At the r²SCAN level, K2ZrTeO6 (Fm-3m) shows an n-type DOS effective mass of 0.86 m0, a conduction band effective density of states N_c at 300 K of 2e+19 cm⁻³, a gap to the next-higher conduction band of 1.88 eV, a hole mass of 2.0 m0, a hole DOS effective mass of 7.7 m0 and a N_v at 300 K of 5.4e+20 cm⁻³. At the r2SCAN+U level, Ag3Cr(PO4)2 (C2/m) shows an n-type DOS effective mass of 0.61 m0, a conduction band effective density of states N_c at 300 K of 1.2e+19 cm⁻³, an energy offset of the next same-spin conduction band of 0.79 eV, a hole mass of 5.1 m0, a hole DOS effective mass of 6.6 m0 and a N_v at 300 K of 4.3e+20 cm⁻³. At the r2SCAN+rVV10 level, Tl2CaPaTe4 (P2/m) shows an n-type DOS effective mass of 3.6 m0, a conduction band effective density of states N_c at 300 K of 1.7e+20 cm⁻³, an energy offset of the next same-spin conduction band of 0.07 eV, a hole mass of 0.56 m0, a hole DOS effective mass of 2.8 m0 and a N_v at 300 K of 1.2e+20 cm⁻³. At the r2SCAN+U+rVV10 level, Rb2CaCrCl6 (I4/mmm) shows an n-type DOS effective mass of 4.8 m0, a conduction band effective density of states N_c at 300 K of 2.6e+20 cm⁻³, an energy offset of the next same-spin conduction band of 2.02 eV, a hole mass of 2.7 m0, a hole DOS effective mass of 5.6 m0 and a N_v at 300 K of 3.4e+20 cm⁻³. At the r²SCAN level, BPSe4 (I-4) shows an n-type DOS effective mass of 1.1 m0, a conduction band effective density of states N_c at 300 K of 2.8e+19 cm⁻³, a gap to the next-higher conduction band of 1.20 eV, a hole mass of 0.52 m0, a hole DOS effective mass of 0.52 m0 and a N_v at 300 K of 9.4e+18 cm⁻³. According to r2SCAN+rVV10, Ba2CaSb2 (P2_1/c) has an n-type DOS effective mass of 1.7 m0, a conduction band effective density of states N_c at 300 K of 5.7e+19 cm⁻³, a gap to the next-higher conduction band of 0.00 eV, a hole mass of 2.7 m0, a hole DOS effective mass of 5.7 m0 and a N_v at 300 K of 3.4e+20 cm⁻³. At the r²SCAN level, Li2TlF5 (Cmcm) shows an n-type DOS effective mass of 0.83 m0, a conduction band effective density of states N_c at 300 K of 1.9e+19 cm⁻³, a gap to the next-higher conduction band of 0.58 eV, a hole mass of 3.0 m0, a hole DOS effective mass of 15 m0 and a N_v at 300 K of 1.4e+21 cm⁻³. At the r²SCAN level, YF3 (Pm-3m) shows an n-type DOS effective mass of 0.67 m0, a conduction band effective density of states N_c at 300 K of 1.4e+19 cm⁻³, a gap to the next-higher conduction band of 0.74 eV, a hole mass of 5.0 m0, a hole DOS effective mass of 19 m0 and a N_v at 300 K of 2.2e+21 cm⁻³. At the r²SCAN level, SnSiF6 (C2/c) shows an n-type DOS effective mass of 0.90 m0, a conduction band effective density of states N_c at 300 K of 2.1e+19 cm⁻³, a gap to the next-higher conduction band of 0.67 eV, a hole mass of 3.1 m0, a hole DOS effective mass of 4.8 m0 and a N_v at 300 K of 2.7e+20 cm⁻³. According to r2SCAN+rVV10, Tl3YPu2Te6 (C2/m) has an n-type DOS effective mass of 6.2 m0, a conduction band effective density of states N_c at 300 K of 3.9e+20 cm⁻³, an energy offset of the next same-spin conduction band of 0.00 eV, a hole mass of 0.63 m0, a hole DOS effective mass of 0.64 m0 and a N_v at 300 K of 1.3e+19 cm⁻³. According to r²SCAN, Ca2ThH8 (Immm) has an n-type DOS effective mass of 1.7 m0, a conduction band effective density of states N_c at 300 K of 5.4e+19 cm⁻³, a gap to the next-higher conduction band of 1.53 eV, a hole mass of 0.61 m0, a hole DOS effective mass of 1.2 m0 and a N_v at 300 K of 3.1e+19 cm⁻³. According to r2SCAN+rVV10, BaHfSe3 (P-1) has an n-type DOS effective mass of 0.28 m0, a conduction band effective density of states N_c at 300 K of 3.6e+18 cm⁻³, a gap to the next-higher conduction band of 1.53 eV, a hole mass of 0.62 m0, a hole DOS effective mass of 1.4 m0 and a N_v at 300 K of 4.1e+19 cm⁻³.